Calculated properties

Calculations on orthorhombic zinc nitride fluoride (Pna2$_{1}$, no. 33) with DFT (r2SCAN) yield a theoretical band gap of 1.38 eV. Experiment gives Zn2NF (phase not stated) a band gap of 2.8 eV.